First-principles data

We ran r²SCAN on GaNi6Cr (space group P4/mmm) and found that its mean Bader charge (Cr) is 0.87 e, its mean Bader charge (Ni) is -0.22 e and its mean Bader charge (Ga) is 0.43 e.
We ran r²SCAN on InRhCa (space group P-62m) and found that its colour CIELAB (L*) is 82, its colour CIELAB (a*) is 1, its colour CIELAB (b*) is 0.00 and its colour CIELAB (C*) is 1.
We ran r²SCAN on Cu4CaSb2 (space group R-3m) and found that its electrons per atom (filled shells, Cu 3d) is 9.8, its band centre from the Fermi level (filled shells, Cu 3d) is -3.22 eV, its electrons per atom (filled shells, Sb 5s) is 1.7, its band centre from the Fermi level (filled shells, Sb 5s) is -10.12 eV, its electrons per atom (filled shells, Sb 5p) is 4.4 and its band centre from the Fermi level (filled shells, Sb 5p) is -3.50 eV.
When AlFeTa4 (space group P4/mcc) is calculated with r²SCAN, the nearest neighbours (Al–Al) is 2.51 Å, the nearest neighbours (Fe–Fe) is 2.51 Å and the nearest neighbours (Ta–Fe) is 2.59 Å.
We ran r²SCAN shifted to the HSE06 gap on PmPr2K3O6 (space group C2/m) and found that its refractive index at 589 nm (perpendicular to the ab plane) is 1.81, its refractive index at 589 nm (along a) is 1.91 and its refractive index at 589 nm (along b) is 1.91.
We ran r²SCAN on AlZnCu2 (space group P4/mmm) and found that its unscreened plasma energy of free electrons is 8.15 eV, its lowest plasmon is 15.61 eV, its sunlight absorbed by an opaque piece is 30 %, its daylight through a 10 nm film is 15 %, its width of hyperbolic range is 0.00 eV and its mean interband ε2 from 800 to 2500 nm is 8.7.
We ran r²SCAN+U on nickel sulfate (NiSO4) (space group Cmcm) and found that its bulk modulus is 94 GPa.
When Rb2VBr2Cl4 (space group I4/mmm) is calculated with r²SCAN+U+rVV10 shifted to the HSE06 gap, the refractive index at 589 nm (across c) is 2.14 and the refractive index at 589 nm (along c) is 2.26.
We ran r²SCAN+rVV10 shifted to the HSE06 gap on C9H16O3 (space group P21) and found that its onset of direct absorption at 1 per μm is 6.57 eV, its calculated onset above band gap is 0.10 eV, its onset of direct absorption at 10 per μm is 7.60 eV, its direct absorption at 589 nm is 0.00 per μm and its efficiency of an ideal solar cell 0.5 μm thick by direct absorption is 0.0 %.
When NH4MnBr3 (space group P63) is calculated with r²SCAN+U+rVV10, the electron mass (in the ab plane) is 0.78 m_e and the electron mass (along c) is 1.5 m_e.
When MgPa2Ca3As6 (space group C2/m) is calculated with r²SCAN+rVV10, the nearest neighbours (Pa–As) is 2.83 Å, the nearest neighbours (Mg–As) is 2.89 Å and the nearest neighbours (Ca–As) is 2.96 Å.
We ran r²SCAN on Mg3AgZn8 (space group P3m1) and found that its volume is 15.7 Å³ per atom.